DFT results

Crystal  Case  Method  Quadrupole coupling constant C_Q(²⁷Al) [MHz]  EFG asymmetry parameter η  Local spin population from Voronoi analysis [electrons]
w-AlN  Cr-for-Al substitution (Cr_Al), charge +1, spin 1, about C3v symmetry, nucleus: Al with 4 N at 1.88 to 1.92 Å, 4.95 Å from the atom with the most spin  hybrid DFT (HSE06)  3.60  0.00  0.000